Al2OTi6 in No. 225, substitutional Mo on the Ti site (MoTi), 1 in 24 / HSE06 (remark: doubtful: it includes the strain energy of another functional's geometry) / substitution energy E_sub 0.92 eV
stishovite (SiO2) in P42/mnm, Be substituting for Si, 1 in 16 / PBEsol / substitution energy E_sub 5.16 eV
Se4V5 in No. 87, substitutional Rh on the vanadium site (Rh_V) (12-fold site), 1 in 15 / PET-OMat-S (machine-learned potential) (remark: doubtful: it relaxed to a cell whose proportions differ from the given one's by over 8%) / substitution energy E_sub 0.88 eV
CuPN2 in I-42d, B substituting for P, 1 in 8 / PBEsol / substitution energy E_sub 0.08 eV